Calculated properties

According to DFT-HSE06, VPt8 [I4/mmm] has an electronic DOS in a window of about ±0.2 eV centered on the Fermi energy of 0.772 states/eV per atom.

According to HISS, the (100) surface of NbRh5 [Cmmm] (3.8 Å film) has an electronic DOS in a window of about ±0.2 eV centered on the Fermi energy of 0.810 states/eV per atom.

At the AM05 level, SrAu2AgGe [Imm2] shows an electronic DOS in a window of about ±0.2 eV centered on the Fermi energy of 0.422 states/eV per atom.

At the DFT-PBEsol level, Mg3AgCu2 [P4/mmm] shows an electronic DOS in a window of about ±0.2 eV centered on the Fermi energy of 0.321 states/eV per atom.

At the N12 level, Mg3Hf3Zr(0001) [P63/m] (7.4 Å film) shows an electronic DOS in a window of about ±0.2 eV centered on the Fermi energy of 1.007 states/eV per atom.

According to DFT-PBEsol, the (100) surface of ScNi2Al2 [P4/nmm] (3.8 Å film) has an electronic DOS in a window of about ±0.2 eV centered on the Fermi energy of 0.703 states/eV per atom.

At the DFT-PBEsol level, ZrAuGa(11-20) [P63mc] (4.4 Å film) (remark: doubtful) shows an electronic DOS in a window of about ±0.2 eV centered on the Fermi energy of 0.886 states/eV per atom.

At the DFT-PBEsol level, the (110) surface of LaY2Cu [P4/mmm] (7.4 Å film) shows an electronic DOS in a window of about ±0.2 eV centered on the Fermi energy of 1.492 states/eV per atom.